Simulation summary

## Cu2Ni7La3 [C2/m, monoclinic], (100) surface, 12.3 Å thick film
HISS results
average DOS within approximately ±0.2 eV of the Fermi level: 0.400 states/eV per atom

## Sn2Ca4N [I41/amd, tetragonal], (001) surface, 21.5 Å thick film
HSE06 results
average DOS within approximately ±0.2 eV of the Fermi level: 0.410 states/eV per atom

## SnCuAuAg, (010)-oriented film, ca. 9 Å thick, in the ordered crystal's own setting, outermost Ag sites occupied by In
PBEsol results
average DOS within approximately ±0.2 eV of the Fermi level: 0.371 states/eV per atom

## Ir3Rh [Pm-3m]
PBEsol results
average DOS within approximately ±0.2 eV of the Fermi level: 1.021 states/eV per atom

## SnWS2Te2 [Cm, monoclinic], two-dimensional crystal, 3L
optB88-vdW results
average DOS within approximately ±0.2 eV of the Fermi level: 0.389 states/eV per atom

## AgBa2 [Pnma, orthorhombic], (010) surface, 4.8 Å thick film
PBEsol results
average DOS within approximately ±0.2 eV of the Fermi level: 0.927 states/eV per atom

## Cu7Ag2 [P-31m, trigonal]
HSE06 results
average DOS within approximately ±0.2 eV of the Fermi level: 0.217 states/eV per atom

## Cu4Pt3 [C2/m, monoclinic], (100) surface, 15.6 Å thick film
MGGAC results
average DOS within approximately ±0.2 eV of the Fermi level: 0.492 states/eV per atom